First-principles data

formula; case; theory; remark; result
InGaZnO4 in the amorphous phase; Zn atom (bonded to 4 O at 1.95 to 2.10 Å), pristine, quenched model 2; LAK on r2SCAN geometries; "such values missed their lab check; a learned potential made the glass"; quadrupole coupling C_Q of ⁶⁷Zn 20.3 MHz
BF3 on α-cristobalite SiO2 (101) with 4.9 CH3 groups bonded to Si per square nanometre; adsorbed as the whole molecule, 0.61 per square nanometre; RPBE-D3//r2SCAN+rVV10; not checked against measurements; adsorption energy (negative if bound) -0.12 eV
amorphous HfO2 with F (rearranged, 0.8 HF adsorbed per nm²); 1.20 nm² surface cell; r2SCAN+rVV10; one patch of a glass that a learned potential made; "mean Bader charge before the modification (surface Hf bonded to 1 F of the added atoms) 2.74 e; mean Bader charge after the modification (surface Hf bonded to 1 F of the added atoms) 2.79 e; mean length of the intact back bonds to F, O before the modification (surface Hf bonded to 1 F of the added atoms) 2.070 Å; mean length of the intact back bonds to F, O after the modification (surface Hf bonded to 1 F of the added atoms) 2.129 Å"
conversion of gas-phase MoCl4 to solid elemental molybdenum and 2 equiv of Cl2 gas; -; CCSD(T) with measured sublimation enthalpies; -; reaction enthalpy at 298 K 3.30 eV
bare Ru(0001); "tetrakis(dimethylamido)hafnium adsorbed on a full inhibitor layer of C6H6 (bound by C6H6 → C6H6*; 2.5 per nm²), 1.57 nm² cell"; r2SCAN+rVV10; -; "shortest distance from the molecule's H to an inhibitor's H 2.04 Å; height of the precursor's Hf above the undisturbed layer's top heavy atom 4.2 Å; net Bader charge of the adsorbed molecule 0.01 e"
diamond cubic elemental silicon; N(Si), off-centre N configuration, q = -1, n_def = 1 × 10^20 cm^-3, phonon–electron scattering omitted; PBEsol (partly with r2SCAN force constants) + T-matrix and Boltzmann transport; "the same calculation in r2SCAN missed its lab check on dopants that give free carriers; from a small supercell, whose images affect the defect strongly; sensitive to a small gap between the defect's levels"; "lattice thermal conductivity at 300 K (with only the defect's mass change) 122 W/(m K); lattice thermal conductivity at 300 K (with only the defect's force-constant change) 51.7 W/(m K)"